According to r2SCAN, SrSiO3 [C2/c] has a calculated bandgap energy of 5.19 eV.
At the G0W0 with spin-orbit coupling level, SiTe [Cmc2_1] shows a calculated bandgap energy of 1.13 eV. In experiments on SiTe (amorphous), the optical gap is 1.24 eV (mobility edge to mobility edge transition, pump-probe reflectivity).
At the HSE06 level, C6H14N4 [C2/c] shows a calculated bandgap energy of 4.22 eV.
At the HSE06 level, alpha-SnO shows a calculated bandgap energy of 0.27 eV. Experiment gives it a band gap of 0.7 eV (indirect, optical absorption).